Simulation summary

Within HLE16, KMnVF6 [P312, #149] ((0001) plane strained biaxially by -3%, remaining dimensions unchanged) is found to have a largest on-site spin moment of 4.726 μB. Within WC, ScCoC [P42/mmc, #131] ((100)-layered antiferromagnetic order) (remark: doubtful) is found to have a largest on-site spin moment of 0.607 μB.